Computed values

m-hafnium dioxide, Ca_Hf–F_i complex, total spin moment of 1 μB in the -2 charge state and 0 μB in the -3 charge state, with a metastable structure in the -2 charge state | r²SCAN (remark: one charge is never the lowest (negative U)) | total mass-weighted distortion ΔQ (-2/-3) 3.33 amu^½ Å | largest atomic displacement between the -2 and -3 charge states 0.21 angstrom
h-BN (space group P63/mmc), N on B's site, net spin 1 μB at charge +1 and 0 μB at charge 0 | r²SCAN | total mass-weighted distortion ΔQ (+1/0) 1.94 amu^½ Å | largest atomic displacement between the +1 and 0 charge states 0.43 angstrom
alpha-aluminium oxide (space group R-3c, rhombohedral), Y_Al–V_O complex, overall spin moment 1 μB when the defect charge is +1, 0 μB when it is 0 | HISS | total mass-weighted distortion ΔQ (+1/0) 1.62 amu^½ Å | largest atomic displacement between the +1 and 0 charge states 0.18 angstrom
In vacancy in the interfacial region between Al2O3 and the As-terminated In0.5Ga0.5As(001) substrate, 8.4 Å into the In0.5Ga0.5As from interface 2, lower As-terminated (001) In0.5Ga0.5As surface against Al2O3, 4 As nearest neighbours | HSE (remark: one site in one model; the defect moves or rebonds away from this site; not converged with the cell's size; this method missed its lab check; includes rebonding) | mass-weighted distortion ΔQ (+3/+1) 33.6 amu^½ Å